DFT results

Compound; Space group; Case; Theory; Remark; Electron effective mass m* [m_e]
PbCd3S4; Pm; +2.25% biaxial strain in the (001) plane; r2SCAN meta-GGA; -; 0.31
ilmenite-type ZnTiO3; -; +1% biaxial strain in the (0001) plane; HSE06 hybrid DFT; -; 2.80
Al2CO; R-3m; -; MGGAC; -; 0.32
C4H3N3; Pc, monoclinic; -; DFT-LDA; doubtful; 3.47